Computed values

r²SCAN gives Mg3GaN3 (R3m) a formation energy of -0.80 eV/atom.
r2SCAN+rVV10 predicts that Lu2(SO4)3 (#5) has a formation energy of -2.24 eV/atom.
PBE predicts that LiMgPtSb (#216) has a formation energy of -0.45 eV/atom.
PBE gives AcAsTe (#62) a formation energy of -1.27 eV/atom.
r²SCAN gives Li5Tm3Mg2N6 (#12) a formation energy of -1.14 eV/atom.
PBEsol predicts that KAuSb (#63) has a formation energy of -0.36 eV/atom.
r²SCAN gives Ba2Pd3In (#166) a formation energy of -0.59 eV/atom.
r2SCAN+U gives Rb2HgMnF6 (#225) a formation energy of -2.62 eV/atom.
PBE0 predicts that CsBiF6 (R-3) has a formation energy of -2.29 eV/atom.
r2SCAN+rVV10 gives ScPdP (#216) a formation energy of -1.13 eV/atom.
r2SCAN+U gives Ba3Ni2O4(PO4)2 (R-3m) a formation energy of -2.43 eV/atom.
PBE predicts that PrPt3Si (#99) has a formation energy of -1.04 eV/atom.
r²SCAN gives CsTlTa2S6 (#156) a formation energy of -1.12 eV/atom.
r2SCAN+U gives FeHfF6 (#2) a formation energy of -3.50 eV/atom.
r²SCAN predicts that PaPtSi (P-6m2) has a formation energy of -1.05 eV/atom.
r²SCAN gives MgPd2Zn (I4/mmm) a formation energy of -0.67 eV/atom.
r2SCAN+rVV10 gives RbBaAlF6 (P63mc) a formation energy of -3.91 eV/atom.
r2SCAN+rVV10 gives GeC4F3 (#3) (no spin) a formation energy of -1.17 eV/atom.
r²SCAN predicts that IrF5 (#20) has a formation energy of -1.61 eV/atom.
r²SCAN gives Ti4CrMn6Fe (R-3m) a formation energy of -0.10 eV/atom.
HSEsol gives KNaCdTe2 (#156) a formation energy of -0.89 eV/atom.
r²SCAN predicts that RaSrZrO4 (#12) has a formation energy of -3.30 eV/atom.
r2SCANh predicts that NaLa2SbO6 (#148) has a formation energy of -2.81 eV/atom.
r²SCAN gives B2Te2O7 (#5) a formation energy of -1.73 eV/atom.